Computed values

## V_O–2H complex near the interface of a-Al₂O₃ on a-SiO₂, at a depth of 5.2 Å in amorphous Al₂O₃ from interface 1
HISS results
remark: one site in one model; a metastable level in HSE06; the passivant doesn't stay bonded at the defect; includes a wider rearrangement of the stack; an unsure charge correction; the same calculation in HSE06 missed its lab check
ε(+4/+3) − E_VBM, a-Al₂O₃: 4.86 eV